Computed values

| crystal | symmetry | method | result |
|---|---|---|---|
| Ag3TiF9 | Cc | r2SCAN meta-GGA | largest spin moment within a sphere 0.46 μB; best other order less best altermagnet -4.5 meV per magnetic atom |
| CsMnInTe3 | C2/c | r2SCAN+rVV10 | largest spin moment within a sphere 4.32 μB; best other order less best altermagnet -31 meV per magnetic atom |
| Na4Y3UTe8 | R-3m | r2SCAN+rVV10 | largest spin moment within a sphere 2.79 μB |
| KPuVCl6 | P-31c | r2SCAN+U | largest spin moment within a sphere 4.72 μB |